Ti at the (21-31) twin boundary in hcp Ru, 1.07 solute atoms per nm²
functional: RPBE
remark: the same calculation in r2SCAN missed its lab check
segregation energy at the most stable site, relative to the most stable site in bulk Ru (negative = bound): -0.48 eV